Within HSE06 hybrid DFT, the (11-20) face of rubidium hexafluororuthenate(V) (RbRuF6) (#166) (11.7 Å thick film) is found to have an EA of 6.17 eV. A (110)-oriented film of LaAgCu (with a thickness of about 8 Å, orientation given in the ordered crystal's own axes) was studied in DFT (PBEsol), where its DOS within ~0.2 eV of EF equals 0.776 states/eV per atom. Within OFR2, a neutral Y-on-Cu antisite (9-fold site) in YCu2Zn (Pnma) (32-atom cell) is found to have a DOS within ~0.4 eV of EF of 0.532 states/eV per atom. PdPb4 (#68) was studied in r2SCAN meta-GGA, where its average volume per atom equals 27.8 Å3/atom. Within HSE06 hybrid DFT, the (11-20) face of BaGaGeH (#156) (6.5 Å thick film) is found to have a height difference between the highest and lowest nuclei in the film of 6.496 Å and a minimum interatomic distance of 1.634 Å. A neutral Y-site vacancy (12-fold site) in Y6RuGa2 (#157) (27-atom simulation cell) was studied in HSE06 hybrid DFT (remark: doubtful: the average over energy may be far from the value at the Fermi level itself, and can even change the other way), where its DOS within ~0.4 eV of EF equals 0.741 states/eV per atom. Within r2SCAN meta-GGA, InGa4Al3P8 (Pm) is found to have a calculated width of the largest electronic gap close to EF of 1.881 eV and a calculated HOMO-LUMO energy gap ΔEHL of 1.881 eV. Within r2SCAN meta-GGA, a neutral Se vacancy (site 3 of 7) in TaMo3Se7Te (Cm) (24-atom cell, from the pure elements) (remark: doubtful: it includes the strain energy of another functional's geometry) is found to have a ΔEf of 2.94 eV. A Ta dopant on a Hf site in hafnium ditelluride (HfTe2) (#186) (site fraction 1/8) was studied in r2SCAN+D3(BJ) (remark: doubtful), where its substitution energy E_sub equals 2.00 eV. Within SevenNet-0+D3(BJ) (machine-learned potential), a 2D form of LaFI2 (#194) (N = 4 layers) is found to have a cleavage energy Ecl of 0.23 J m-2. Within DD-PBE0, a neutral Ar interstitial in LiH3NI (P21) (48-atom cell) is found to have a calculated width of the largest electronic gap close to EF of 6.658 eV and a calculated HOMO-LUMO energy gap ΔEHL of 6.658 eV. Within HSE06 hybrid DFT, an Al dopant on a Si site in Ge8SiC (#44) (site fraction 1/5) (remark: doubtful: it includes the strain energy of another functional's geometry) is found to have a substitution energy E_sub of 0.48 eV. Within PET-OMat-S (machine-learned potential), a neutral In-site vacancy (next to 1 P and 3 Sb) in In2Al4PSb5 (#1) (pure-element reservoirs, 24-atom supercell) is found to have a ΔEf of 2.48 eV. Within r2SCAN meta-GGA, a Sc dopant on a Zr site in ZrV2Ga4 (#139) (site fraction 1/4) is found to have a substitution energy E_sub of -0.06 eV. La3IrPt (C2/m) was studied in rev-vdW-DF2, where its DOS within ~0.4 eV of EF equals 0.726 states/eV per atom. Within r2SCAN meta-GGA, a neutral Cs-site vacancy (7-fold site) in Cs2LiPO4 (#36) (32-atom simulation cell) is found to have a calculated width of the largest electronic gap close to EF of 5.327 eV and a calculated HOMO-LUMO energy gap ΔEHL of 0.000 eV. Within r2SCAN+SOC, the (10-10) face of MgLaPd2Ge2 (#164) (15.0 Å thick film) is found to have a surface energy γ of 1.43 J m-2. Within HSE06 hybrid DFT, the (100) face of ScZrTi2P2 (#107) (3.7 Å thick film) is found to have a DOS within ~0.2 eV of EF of 1.175 states/eV per atom. Neutral O at an interstitial site in Ca2PdCuP2 (#187) (24-atom simulation cell) was studied in HSE06 hybrid DFT, where its DOS within ~0.4 eV of EF equals 0.165 states/eV per atom. Within HSE06 hybrid DFT, the (11-20) face of Ge9C (#160) (7.8 Å thick film) is found to have an EA of 4.50 eV. A neutral Au-site vacancy in Rb3K2AuBi2 (#166) (32-atom simulation cell) was studied in r2SCAN meta-GGA, where its net spin magnetic moment per cell equals 0.999 μ_B and its maximum site-projected spin moment equals 0.171 μ_B. The (110) face of WMn2Si (#225) (10.1 Å thick film) was studied in WC (remark: doubtful: it includes the strain energy of another functional's geometry), where its surface energy γ equals 3.04 J m-2. Within DFT (PBEsol), a (100)-oriented film of Fe3Ir8 (approx. thickness: 8 Å, orientation: {510} (parent cubic basis)) is found to have an electron work function of 5.14 eV. Ti3Ru2 (#123) was studied in r2SCAN meta-GGA, where its a equals 3.064 Å, its length of lattice vector c equals 15.90 Å, its calculated density equals 7.688 g cm⁻³, its mean distance to the closest neighbouring atom equals 2.667 Å and its minimum interatomic distance equals 2.637 Å. Neutral interstitial Br in CsYCdBr6 (#149) (pure-element reservoirs, 27-atom supercell) was studied in optPBE-vdW (remark: doubtful: it includes the strain energy of another functional's geometry), where its ΔEf equals 0.28 eV. A Cd dopant on a Li site in Li2MnBr4 (#65) (site fraction 1/8) was studied in MACE-MPA-0 (machine-learned potential), where its substitution energy E_sub equals 2.36 eV. An Ag dopant on a Pd site in TaPd2 (#71) (site fraction 1/18) was studied in HSE06 hybrid DFT, where its substitution energy E_sub equals 1.40 eV. Mn3Pt12Sn (#123) was studied in PBEsol+DMFT, where its largest screened d-shell local moment in the paramagnetic phase equals 3.938 μ_B and its maximum equal-time d-shell moment equals 4.044 μ_B. Within r2SCAN+rVV10, the (001) face of Ba2NiN2 (#139) (12.6 Å thick film) is found to have a valence band maximum below the vacuum level of 1.64 eV. NbCoP (#62) was studied in r2SCAN+rVV10, where its DOS within ~0.4 eV of EF equals 0.683 states/eV per atom. Within EAM (force field), the (11-20) face of FePt3Ni3 (#160) (4.0 Å thick film) is found to have a surface energy γ of 2.48 J m-2. Within HSE06 hybrid DFT, Tl substituting for Cd in BeCd4Te5 (I-4) (1 in 12) (remark: doubtful: it includes the strain energy of another functional's geometry) is found to have a substitution energy E_sub of 1.39 eV.